{"formula": "crystalline Hf/a-HfO2 stack, with 7 interfacial O atoms per nm²", "xc": "DFT-r2SCAN", "remark": "a learned potential made the glass", "vacuum WF of the gate electrode with the dielectric removed [eV]": 4.019, "work per unit area to separate the interface without relaxation [J m⁻²]": 2.855}
{"formula": "crystalline RuW/a-Al2O3 stack", "xc": "DFT-r2SCAN", "remark": "a learned potential made the glass", "vacuum WF of the gate electrode with the dielectric removed [eV]": 4.837, "work per unit area to separate the interface without relaxation [J m⁻²]": 2.097}
{"formula": "crystalline Os/a-Al2O3 stack, with 7 interfacial O atoms per nm²", "xc": "DFT-r2SCAN", "remark": "a learned potential made the glass", "vacuum WF of the gate electrode with the dielectric removed [eV]": 6.091, "work per unit area to separate the interface without relaxation [J m⁻²]": 1.141}
{"formula": "largely disordered IrZr/a-ZrO2 stack, with 4.5 interfacial O atoms per nm²", "xc": "DFT-r2SCAN", "remark": "a learned potential made the glass", "vacuum WF of the gate electrode with the dielectric removed [eV]": 4.213}
{"formula": "largely disordered BeRu/a-ZrO2 stack, with 4.5 interfacial O atoms per nm²", "xc": "DFT-r2SCAN", "remark": "a learned potential made the glass", "vacuum WF of the gate electrode with the dielectric removed [eV]": 5.077}
{"formula": "crystalline Ta3Mo/a-Al2O3 stack", "xc": "DFT-r2SCAN", "remark": "a learned potential made the glass", "vacuum WF of the gate electrode with the dielectric removed [eV]": 4.704, "work per unit area to separate the interface without relaxation [J m⁻²]": 2.768}
{"formula": "Sc3Sr/a-HfO2 stack", "xc": "DFT-r2SCAN", "remark": "a learned potential made the glass", "vacuum WF of the gate electrode with the dielectric removed [eV]": 2.846, "work per unit area to separate the interface without relaxation [J m⁻²]": 3.546}
{"formula": "La3Ru on amorphous ZrO2", "xc": "DFT-r2SCAN", "remark": "a learned potential made the glass", "vacuum WF of the gate electrode with the dielectric removed [eV]": 2.701}
{"formula": "largely disordered LuNb/a-HfO2 stack, with 2 interfacial O atoms per nm²", "xc": "DFT-r2SCAN", "remark": "a learned potential made the glass", "vacuum WF of the gate electrode with the dielectric removed [eV]": 3.399, "work per unit area to separate the interface without relaxation [J m⁻²]": 4.233}
{"formula": "Ga3Ru/a-Al2O3 stack", "xc": "DFT-r2SCAN", "remark": "a learned potential made the glass", "vacuum WF of the gate electrode with the dielectric removed [eV]": 4.193, "work per unit area to separate the interface without relaxation [J m⁻²]": 0.757}
{"formula": "crystalline Y on amorphous HfO2", "xc": "DFT-r2SCAN", "remark": "a learned potential made the glass", "vacuum WF of the gate electrode with the dielectric removed [eV]": 3.195, "work per unit area to separate the interface without relaxation [J m⁻²]": 4.195}
{"formula": "crystalline Hf3TaC4 on amorphous Al2O3", "xc": "DFT-r2SCAN", "remark": "a learned potential made the glass", "vacuum WF of the gate electrode with the dielectric removed [eV]": 3.447, "work per unit area to separate the interface without relaxation [J m⁻²]": 1.427}